crystal & system & functional & remark & spin-up minus spin-down electron count in the atom's Voronoi cell [electrons] \\
\hline
c-silicon & complex formed by an interstitial nitrogen atom and tin on a lattice site, charge 0, spin 1/2, about Cs symmetry, nucleus: Si with 1 N at 1.76 Å and 3 Si at 2.33 to 2.44 Å, 3.05 Å from the atom with the most spin & r²SCAN on HSE06 geometries & sensitive to the k-mesh & 0.011 \\